Calculated properties

rhombohedral CrFeBr6 (chromium iron bromide) [R3], 2D sheet, 2 layers / LDA (remark: not the ground state) / largest atomic spin magnetic moment: 3.723 Bohr magnetons
tetragonal AlInPSb [P-4m2], Si dopant on a P site (next to 4 Al), 1 in 8 / PBEsol / ΔE_sub: 1.55 eV
tetragonal LaPd2Sb2 (lanthanum palladium antimonide) [P4/nmm], (100) face, 7.0 Å film / PBEsol / surface energy: 0.94 J/m^2
trigonal HfSSe [P3m1], 2D sheet, 1 layer / RPBE / E_vac − E_CBM: 4.87 eV